Computed values

r2SCAN+D3(BJ)-ATM run on rhombohedral RbScS₂ (#166), (112̄0) slab, 5.7 Å film finished: electron affinity = 2.5 eV